Calculations on the (010) surface of Ni2AuAgSn4 [C2/m] (4.1 Å film) with BEEF-vdW yield a work function Φ of 4.55 eV.
Calculations on the USiS (100) surface [P4/nmm, tetragonal] (9.3 Å film) with SevenNet-0 (machine-learned potential) yield a γ_surf of 1.12 J m-2.
With PET-OMat-S+D3(BJ) (machine-learned potential), we obtain for neutral Va_V in CsVI3 [P63/mmc, hexagonal] (30-atom cell, from the pure elements) (remark: not the ground state) a formation energy E_f of -0.36 eV.
With PET-OMAD-S (machine-learned potential), we obtain for the CaY2Cu (110) surface [P4/mmm, tetragonal] (4.9 Å film) a γ_surf of 0.72 J m-2.
Calculations on the Co3Zn2Ge2 (0001) surface [R-3m, rhombohedral] (19.3 Å film) with TASK yield a work function Φ of 3.83 eV.
In the lab, Tl2ZnF4 (I4/mmm) shows a = 4.105, c = 14.1 Å (K2NiF4 type). Calculations on Tl2ZnF4 [I4/mmm, tetragonal] with hybrid DFT (HSE06) yield a lattice parameter a of 4.147 Å, a length of lattice vector c of 14.25 Å, a volumetric mass density of 7.452 g cm⁻³, a mean nearest-neighbour distance of 2.286 Å and a shortest interatomic distance d_min of 1.996 Å.
Calculations on Hg3STe2 [Imm2, orthorhombic] with DFT (r2SCAN) yield a V/N of 32.1 Å3/atom.
With DFT (r2SCAN), we obtain for Na_Al (6-fold site) in Pt2Al3 [P-3m1, trigonal] (1 in 18) a lattice parameter a of 4.227 Å, a length of lattice vector c of 5.208 Å, a mean distance between the dopant and its 6 nearest neighbours of 2.682 Å and a lattice volume change on a per-atom basis of 1.117 %.
With DFT (PBEsol), we obtain for the La5Ir2Zn5 (100) surface [C2/m, monoclinic] (5.7 Å film) a theoretical energy gap of 0.00 eV.
Calculations on a neutral Nb vacancy in ZrNb2Fe9 [R-3m] (36-atom cell) with DFT (PBEsol) yield an average outward breathing displacement of the defect's nearest neighbours of -0.036 Å and a maximum host-atom displacement of 0.174 Å.
With DFT (LDA), we obtain for a neutral Sn vacancy in K2SnSe3 [P-1] (36-atom cell) a theoretical maximum bandgap in the neighbourhood of the Fermi energy of 1.076 eV and a theoretical energy gap between occupied and unoccupied states of 1.076 eV.
Calculations on the La3PSe2 (010) surface [C2/m, monoclinic] (19.1 Å film) with DFT (r2SCAN) yield a mean nearest-neighbour distance of 2.971 Å, a distance between the top and bottom atomic planes of the slab of 17.20 Å and a shortest interatomic distance d_min of 2.913 Å.
Calculations on Sc_Hf in HfIrCu4 [F-43m, cubic] (1 in 4) with r²SCAN+SOC yield a N(E) within ~0.4 eV of EF of 0.622 states/eV per atom.
With DFT (r2SCAN), we obtain for Hf_Gd in GdPd2In [Fm-3m, cubic] (1 in 8) a substitution energy of 0.14 eV.
With hybrid DFT (HSE06), we obtain for ordered MgAl1.5Ga0.5S2Se2 [P1, triclinic] a theoretical energy gap of 3.85 eV.
With hybrid DFT (HSE06), we obtain for Ni substituting for Co in hexagonal MnCoGe [P63/mmc] (1 in 12) a N(E) within ~0.4 eV of EF of 0.263 states/eV per atom, a spin polarization around the Fermi energy of -16.93 %, a M_tot per cell of 55.05 μ_B and a largest single-site spin moment (m_max) of 3.939 μ_B.
With DFT (LDA), we obtain for Au_Pt in L12-ordered Fe3Pt (1 in 8) a N(E) within ~0.4 eV of EF of 1.348 states/eV per atom, a spin polarization around the Fermi energy of -29.02 %, a M_tot per cell of 64.39 μ_B and a largest single-site spin moment (m_max) of 2.622 μ_B.
Calculations on neutral v_Pd (next to 4 Ge, 4 Ni, 4 Pd and 1 Si) in ordered PdNiGe0.5Si0.5 [P4mm, tetragonal] (24-atom cell) with r²SCAN+rVV10 yield a N(E) within ~0.4 eV of EF of 0.246 states/eV per atom.
Experimentally, bulk In0.5Ga0.5P (alloy) has a band gap of 1.99 eV (13 K, direct). Calculations on the ordered In0.5Ga0.5P (010) surface [Cm, monoclinic] (6.0 Å film) with HISS yield a theoretical energy gap of 1.39 eV.
Calculations on the (010) surface of Fe4Co3PtNi2 [Amm2] (3.6 Å film) with MACE-MPA-0 (machine-learned potential) yield a γ_surf of 2.11 J m-2.
Calculations on In_Pt in alpha-diplatinum silicide (1 in 16) with mBEEF (remark: doubtful: it includes the strain energy of another functional's geometry) yield a substitution energy of 2.92 eV.
With hybrid DFT (HSE06), we obtain for Po_Te in ordered AgTe0.5SSe0.5 [Cc, monoclinic] (1 in 8) a substitution energy of 0.03 eV.
With TM, we obtain for the ScMnPt2 (100) surface [I4/mmm, tetragonal] (6.1 Å film) a N(E) within ~0.2 eV of EF of 0.611 states/eV per atom, a spin polarization around the Fermi energy of -17.69 % and a largest single-site spin moment (m_max) of 4.175 μ_B.
With BEEF-vdW, we obtain for Zr4Ta2Si5 [C2/m, monoclinic] a ΔHf of -0.36 eV/atom.
With r²SCAN+SOC, we obtain for LaHfGe3 [P63/mmc, hexagonal] a N(E) within ~0.4 eV of EF of 0.232 states/eV per atom.
With hybrid DFT (HSE06), we obtain for the MgPb3S4 (10-10) surface [R-3m, rhombohedral] (5.8 Å film) a theoretical Eg (direct) of 1.300 eV.
With DFT (r2SCAN), we obtain for a neutral W vacancy (4-fold site) in W3RhB3 [Cmcm] (42-atom cell) a N(E) within ~0.4 eV of EF of 0.386 states/eV per atom.
Calculations on neutral La_Na (site 1 of 2) in Na2LaSbTe4 [P2/m, monoclinic] (32-atom cell, from the pure elements) with PBEsol+D3(BJ) (remark: doubtful: it includes the strain energy of another functional's geometry) yield a formation energy E_f of -0.38 eV.
Calculations on a neutral Ti vacancy in Ba3Ti2PbO9 [Amm2] (30-atom cell) with DFT (PBEsol) yield a M_tot per cell of 4 μ_B and a largest single-site spin moment (m_max) of 0.739 μ_B.
Calculations on N_O (2-fold site) in NaInGe2O6 [C2/c, monoclinic] (1 in 24) with rMS-RPBEl yield a theoretical maximum bandgap in the neighbourhood of the Fermi energy of 1.706 eV and a theoretical energy gap between occupied and unoccupied states of 1.706 eV.
Calculations on the ZrNb2N (100) surface [P4/nmm, tetragonal] (9.8 Å film) with DFT (PBEsol) yield a N(E) within ~0.2 eV of EF of 0.865 states/eV per atom.
Calculations on RhAu8 [I4/mmm] with DFT (PBEsol) yield a theoretical energy gap of 0.00 eV.